Task: estimate the harmonic transition-state theory on rev-vdW-DF2 result for PH* → H* + P* on Al-terminated NiAl(100) (remark: this method missed its lab check on barriers).
Answer: log10(kf/s⁻¹) at 200 °C 5.5, log10(kf/s⁻¹) at 300 °C 6.8, log10(kf/s⁻¹) at 400 °C 7.7 and log10 of the reverse rate coefficient in s⁻¹ per surface site at 300 °C, for unit coverages of the reacting species 0.9

Q: What does r²SCAN on HSE06 geometries give for a pair made of a Li dopant on an Al site and a Sc dopant on an Al site in aluminium nitride (charge -1, spin 1/2, about Cs symmetry, nucleus: Sc with 5 N at 2.03 to 2.78 Å, part of the defect, 2.05 Å from the atom with the most spin)?
A: The spin density integrated over the atom's Voronoi cell is 0.000 electrons.

Q: What does DD-RSH-CAM give for interstitial Cu in Ga₇AlAs₈ in F4̄3m, cubic (an ordered alloy) (remark: a lower state may be missing; this method missed its lab check)?
A: The highest stable charge q is 1 e and the lower end of the stable charge-state range is 0.00 e.

Q: What does r²SCAN molecular dynamics give for the recoil ejection of Si from the surface of bare 4H-SiC(11-20) (kick along the outward normal to the Si atom, which has 3 Si-C bonds to the surface and lies 0.23 Å below the highest atom, 1.07 nm² cell at 0 K, one trajectory after a recoil of 14.0 eV)?
A: The kinetic energy of Si along the surface normal at t = 5.59 fs is 12.60 eV, the kinetic energy of Si along the surface normal at t = 11.55 fs is 10.84 eV, the kinetic energy of Si along the surface normal at t = 16.89 fs is 9.57 eV, the kinetic energy of Si along the surface normal at t = 23.88 fs is 7.20 eV, the kinetic energy of Si along the surface normal at t = 32.11 fs is 4.71 eV and the kinetic energy of Si along the surface normal at t = 42.21 fs is 2.82 eV.